We ran MACE-MPA-0 (machine-learned potential) on ordered Mo0.5W0.5C (space group P-6m2, no. 187) and found that its C44 is 164.4 GPa, its ν (Hill average) is 0.299, its polycrystalline P-wave velocity is 7.510 km s⁻¹, its polycrystalline shear wave velocity is 4.022 km s⁻¹ and its Debye temperature from elastic constants is 615.3 K.

When Cl6Cs2InLi (space group Fm-3m, no. 225) is calculated with SevenNet-l3i5 (machine-learned potential), the E_form is -1.69 eV/atom.

When BaClPPb (space group R3m, no. 160) is calculated with DFT-PBEsol, the B_0 is 24 GPa.

We ran BLYP on V2RuPt (space group Cmmm) and found that its electronic DOS in a window of about ±0.4 eV centered on the Fermi energy is 0.855 states/eV per atom.